α-cristobalite SiO₂(101) with 4.9 single Si-OH groups per nm², reaction Mg-O-H* + Hf(NMe2)4 → Mg-O-Hf(NMe2)3* + HNMe2 (next cycle's ligand exchange; following O-H* + MgCp2 → O-Mg(C5H5)* + CpH and then O-Mg(C5H5)* + H2O → O-Mg(OH)* + CpH; the grafted Mg is bonded to two O and one OH of the surface), slab model with a 1.63 nm² lateral cell
functional: RPBE//r²SCAN+rVV10
remark: r2SCAN+rVV10 missed its lab check on barriers; a barrierless path may exist; a lower path may exist; the reference surface relaxed to a lower form
transition-state energy (relative to the separated reactants): 0.13 eV
reverse barrier (from the adsorbed products): 1.03 eV
overall barrier (largest rise from any state to a later one, desorption included): 0.24 eV